Simulation summary

r²SCAN+rVV10 run on Cs₂CaCu₂Cl₆ (No. 12) finished: energy spacing of the two uppermost valence bands = 0.00 eV
r²SCAN+rVV10 run on γ-In₂Se₃ finished: energy spacing of the two uppermost valence bands = 0.00 eV
r²SCAN run on Hf₃Ni₄As₄ (No. 121) finished: energy spacing of the two uppermost valence bands = 0.00 eV
r²SCAN+rVV10 run on C₁₀H₁₂IN₃O₆S (No. 11) finished: energy spacing of the two uppermost valence bands = 0.01 eV
r²SCAN run on Pb₆CdTeO₁₀ (No. 20) finished: energy spacing of the two uppermost valence bands = 0.00 eV
r²SCAN+rVV10 run on C₁₉H₁₄F₃OP (No. 2) finished: energy spacing of the two uppermost valence bands = 0.00 eV
r²SCAN+rVV10 run on Sr₃Ge₂As₄ (No. 14) finished: energy spacing of the two uppermost valence bands = 0.12 eV
r²SCAN run on Li₃AcP₂ (No. 164) finished: energy spacing of the two uppermost valence bands = 0.00 eV
r²SCAN run on Ba₂NbO₃N (No. 71) finished: energy spacing of the two uppermost valence bands = 0.81 eV
r²SCAN+rVV10 run on RbSrYCl₆ (No. 163) finished: energy spacing of the two uppermost valence bands = 0.00 eV
r²SCAN+rVV10 run on NaTlZnCl₄ (No. 11) finished: energy spacing of the two uppermost valence bands = 0.00 eV
r²SCAN run on LiTlPbF₆ (No. 149) finished: energy spacing of the two uppermost valence bands = 1.47 eV
r²SCAN run on CaAl₂P₂ (No. 194) finished: energy spacing of the two uppermost valence bands = 1.33 eV
r²SCAN run on AgCuAl2S4 (I-42m) finished: energy spacing of the two uppermost valence bands = 0.00 eV
r²SCAN+rVV10 run on C10H16Br2N2O2S (P-1) finished: energy spacing of the two uppermost valence bands = 0.00 eV
r²SCAN+rVV10 run on PbPtH2F8 (C2/m) finished: energy spacing of the two uppermost valence bands = 0.25 eV